Calculated properties

[DFT-HSE06] tetragonal LuFe4Al8 (I4/mmm), neutral Al on the Fe site (Al_{Fe}), 26-atom supercell, elemental reference states (remark: doubtful: it includes the strain energy of another functional's geometry): formation energy = 0.86 eV
[r²SCAN+SOC] tetragonal TiV2Sb (P4_2/mmc), neutral vanadium on the Ti site, 32-atom supercell, elemental reference states (remark: doubtful: it includes the strain energy of another functional's geometry): formation energy = 0.06 eV
[r²SCAN+rVV10] hexagonal Mo4Cr3 (P6/mmm), neutral Mo vacancy defect (v_{Mo}) (15-fold site), Cr-rich case, periodic cell with 28 atoms: formation energy = 4.38 eV
[PET-OMat-S (machine-learned potential)] monoclinic AgCrTiS4 (P2/m), neutral Cr on the Ti site (Cr_{Ti}), 28-atom supercell, elemental reference states: formation energy = 2.10 eV
[DFT-r2SCAN] Sr2LaRh (Cm), neutral Rh interstitial, 36-atom cell, from the pure elements: formation energy = -1.21 eV
[DFT-HSE06] orthorhombic Ge3C2 (Imm2), neutral C vacancy defect (v_{C}) (site 2 of 2), Ge-rich case, periodic cell with 30 atoms (remark: doubtful: it includes the strain energy of another functional's geometry): formation energy = 3.29 eV
[DFT-r2SCAN] monoclinic Pd4Cu3Sn2 (C2/m), neutral Pd vacancy defect (v_{Pd}) (next to 4 Cu, 4 Pd and 4 Sn), 36-atom supercell, elemental reference states: formation energy = 1.17 eV
[SevenNet-0 (machine-learned potential)] orthorhombic Ti4ZnN2 (Cmcm), neutral interstitial O atom (O_{i}), 42-atom supercell, elemental reference states: formation energy = -2.97 eV
[DFT-PBEsol] hcp Cd, neutral monovacancy (v_{Cd}), 36-atom supercell, elemental reference states (remark: doubtful: it relaxed to a cell whose proportions differ from the given one's by over 8%): formation energy = 0.00 eV [experiment: Cd (P63/mmc): vacancy formation energy 0.39 eV (monovacancy, trapping model analysis, positron annihilation)]
[DFT-HSE06] monoclinic ordered Mg0.25Zn0.75O (P2_1/m), neutral O vacancy defect (v_{O}) (next to 2 Mg and 4 Zn), 32-atom supercell, elemental reference states (remark: doubtful: it includes the strain energy of another functional's geometry): formation energy = 5.04 eV
[DFT-PBEsol] triclinic Sn2Ge4SeTe5 (P1), neutral Te vacancy defect (v_{Te}) (site 5 of 5), 24-atom supercell, elemental reference states: formation energy = 1.49 eV
[DFT-r2SCAN] IrPd2Te6 (P-31m), neutral Te vacancy, 27-atom cell, from the pure elements: formation energy = 1.81 eV
[r²SCAN+D3(BJ)] trigonal Hf3S4Te2 (P3m1), neutral Hf vacancy defect (v_{Hf}) (site 2 of 3), 36-atom supercell, elemental reference states (remark: doubtful: the cell, or its vacuum, may be too small for this result): formation energy = 7.96 eV
[PET-OMat-S+D3(BJ) (machine-learned potential)] triclinic HSbS2 (P-1), neutral Sb vacancy defect (v_{Sb}), 32-atom supercell, elemental reference states: formation energy = 2.69 eV
[PET-MAD-S 1.6 (machine-learned potential)] TaW8 (I4/mmm), neutral W vacancy (next to 2 Ta and 6 W), 27-atom cell, Ta-rich: formation energy = 2.99 eV
[DFT-r2SCAN] trigonal Cd2HgSeTe2 (P3m1), neutral Cd vacancy defect (v_{Cd}) (next to 4 Se), 36-atom supercell, elemental reference states: formation energy = 3.37 eV
[MS-B86bl] CaZn2AlSi (I-4m2), neutral Zn-on-Si antisite, 25-atom cell, from the pure elements (remark: doubtful: it includes the strain energy of another functional's geometry): formation energy = -0.25 eV
[r²SCAN+rVV10] La2FePdO6 (R-3), neutral La vacancy, 30-atom cell, from the pure elements (remark: not the ground state): formation energy = 9.22 eV
[DFT-PBEsol] tetragonal Y2ScCu3 (P4/mmm), neutral Y vacancy defect (v_{Y}), 24-atom supercell, elemental reference states (remark: doubtful): formation energy = 2.18 eV
[DFT-r2SCAN] Ti6FeIn2 (P-62m), neutral Ti vacancy (13-fold site), 27-atom cell, from the pure elements: formation energy = 1.95 eV
[r²SCAN+rVV10] monoclinic Mg6Ag5Sn (C2/m), neutral Mg vacancy defect (v_{Mg}) (14-fold site), 24-atom supercell, elemental reference states (remark: doubtful: it includes the strain energy of another functional's geometry): formation energy = 1.27 eV
[DFT-HSE06] BaZrWN4 (P21/m), neutral W-on-Zr antisite, 28-atom cell, from the pure elements: formation energy = 5.20 eV
[SevenNet-l3i5 (machine-learned potential)] Y3ZrIr8 (Cm), neutral Ir vacancy (site 2 of 4), 36-atom cell, from the pure elements: formation energy = 2.18 eV
[BEEF-vdW] monoclinic Ti4PdS8 (C2/m), neutral S vacancy defect (v_{S}) (site 2 of 3), 26-atom supercell, elemental reference states (remark: doubtful: it includes the strain energy of another functional's geometry): formation energy = 2.35 eV
[MACE-MPA-0 (machine-learned potential)] HfZr2Ti2N5 (Immm), neutral Zr vacancy, 50-atom cell, from the pure elements: formation energy = 2.71 eV
[DFT-r2SCAN] trigonal Mg2Zn4S5Te (P3), neutral Zn on the Mg site (Zn_{Mg}) (4-fold site), 36-atom supercell, elemental reference states: formation energy = 1.41 eV
[DFT-HSE06] monoclinic HfZrTiPd2Ni2As4 (Pm), neutral Hf vacancy defect (v_{Hf}), 44-atom supercell, elemental reference states (remark: doubtful: it includes the strain energy of another functional's geometry): formation energy = 3.87 eV
[DFT-r2SCAN] K2CdPbO4 (P2/m), neutral Pb-on-Cd antisite, 32-atom cell, from the pure elements: formation energy = 0.94 eV
[DFT-HSE06] trigonal TiHf4NbC6 (P3m1), neutral C vacancy defect (v_{C}) (site 4 of 6), 48-atom supercell, elemental reference states (remark: doubtful: it includes the strain energy of another functional's geometry): formation energy = 1.19 eV
[DFT-PBEsol] monoclinic NbMo5 (C2/m), neutral Mo vacancy defect (v_{Mo}) (site 3 of 3), Nb-rich case, periodic cell with 36 atoms: formation energy = 3.57 eV
[DFT-PBEsol] tetragonal TaMo (P4/nmm), neutral Mo vacancy defect (v_{Mo}) (14-fold site), Ta-rich case, periodic cell with 32 atoms: formation energy = 3.69 eV
[DFT (LDA)] orthorhombic ordered Sn0.125Ge0.75Si0.125 (Amm2), neutral Ge on the Si site (Ge_{Si}), 32-atom supercell, elemental reference states (remark: doubtful: it includes the strain energy of another functional's geometry): formation energy = -0.08 eV